| compound | system | theory | result |
|---|---|---|---|
| Ge(GeH3)2(OH)-OGeH3 in water | pre-attack state, target bond denoted by the dash | B3LYP-D4/C-PCM | Ge-O distance (bond to the leaving group) 1.813 Å |
| gaseous Ge(dmae)2⁺ | doublet, cation of: bis(2-dimethylaminoethoxo)germanium | ωB97X-D3(BJ) | Ge-O distance (center to ligand) 1.790 Å; Ge-N distance (center to ligand) 2.118 Å; N-Ge-N angle 177 degrees; smallest N-Ge-O angle 87 degrees; largest N-Ge-O angle 92 degrees; O-Ge-O angle 110 degrees |
| the first intermediate in the aqueous cleavage of the Ge-O bond of Ge(OH)F2-OSiH3 (a cluster model of SiGe's oxide) by F⁻ | 3 further explicit waters, etchant at 1 mol/L, associative path; at this point: adduct | B3LYP-D4/C-PCM | Ge-O distance (bond to the leaving group) 1.785 Å |
| transition state 1 in the aqueous-phase Ge–O scission of the SiGe model cluster GeH(SiH3)2-OH by H3PO4 | 3 further explicit waters, etchant at 1 mol/L, associative path; at this point: Ge-O forms and H transfer | B3LYP-D4/C-PCM | Ge-O distance (bond to the leaving group) 1.963 Å; magnitude of the imaginary frequency 386 cm-1; Ge-O distance (forming bond) 2.472 Å; angle between the forming bond and the bond to the leaving group 172 degrees |
| intermediate IM2 in the Ge-O bond-breaking reaction of HF2⁻(aq) with the GeO2 model cluster Ge(OH)3-OGe(OH)3 | 4 further explicit waters, etchant at 1 mol/L, associative path; at this point: adduct | B3LYP-D4/C-PCM | Ge-O distance (bond to the leaving group) 1.995 Å; Ge-F distance (new bond) 1.847 Å; angle between the new bond and the bond to the leaving group 175 degrees |
| third transition state in the aqueous cleavage of the Ge-O bond of Ge(OH)3-OSiH3 (a cluster model of SiGe's oxide) by H3PO4 | 4 further explicit waters, etchant at 1 mol/L, associative path; at this point: Ge-O breaks | B3LYP-D4/C-PCM | Ge-O distance (bond to the leaving group) 2.454 Å; magnitude of the imaginary frequency 98 cm-1 |
| first transition state in the aqueous cleavage of the Ge-O bond of Ge(OH)3-OH by OH⁻ | 3 further explicit waters, etchant at 1 mol/L, associative path; at this point: Ge-O forms and H transfer | B3LYP-D4/C-PCM | Ge-O distance (bond to the leaving group) 1.801 Å; magnitude of the imaginary frequency 84 cm-1; Ge-O distance (forming bond) 2.229 Å; angle between the forming bond and the bond to the leaving group 82 degrees |